| formula | space group | method | result |
|---|---|---|---|
| FeHP<sub>2</sub>O<sub>7</sub> (iron(III) hydrogen pyrophosphate) | P2<sub>1</sub>/c | r²SCAN+U shifted to the HSE06 gap | RI (long-wavelength limit) 1.70; ion-clamped dielectric constant 2.88; n at 589 nm 1.73; Δn (long-wavelength limit) 0.019; optical birefringence at 589 nm 0.025; Abbe's number 27 |
| AgTe<sub>2</sub>Cl | P2<sub>1</sub>/c | r²SCAN+rVV10 | calculated band gap 1.2 eV |
| GaZn<sub>2</sub>SrSi | Imm2 | r2SCAN | formation energy from the elements -0.4 eV/atom |
| Mn<sub>2</sub>NiO<sub>6</sub> | P-31m | r²SCAN+U | net spin moment 0.2 μ_B/atom |
| Li<sub>3</sub>NiAsO<sub>7</sub>C | P2<sub>1</sub>/m | r²SCAN+U shifted to the HSE06 gap | direct optical absorption onset E<sub>onset</sub> at 1 μm⁻¹ 5.70 eV; calculated absorption edge offset above E<sub>g</sub> 0.21 eV; direct optical absorption onset E<sub>onset</sub> at 10 μm⁻¹ 6.11 eV; linear absorption coefficient (direct transitions, 589 nm) 0.00 per μm; maximum theoretical PV efficiency for a 0.5-micrometer-thick absorber (direct absorption only) 0.0 % |
| Cs2Rb3Cl5 | C2/m | HSE06 | calculated direct gap E<sub>g</sub>^dir 5.93 eV; calculated E<sub>g</sub> (with SOC) 5.91 eV |
| Au<sub>2</sub>BaGeSeS<sub>3</sub> | P1 | r²SCAN+rVV10 | germanium 4p occupation number per atom 2.2; selenium 4p occupation number per atom 4.7; centre of gravity of the occupied Se 4p states with respect to the top of the valence band -3.32 eV; sulfur 3p occupation number per atom 4.8; centre of gravity of the occupied S 3p states with respect to the top of the valence band -3.65 eV |
| K<sub>4</sub>Br<sub>2</sub>ClF | Imma | r²SCAN+rVV10 | average volume per atom 29 Å³ per atom |